Computed values

GGA-PBEsol gives MgZnC4N4S4 (I-4) (remark: doubtful) a hole effective mass (harmonic mean over directions) of 4.195 m_e.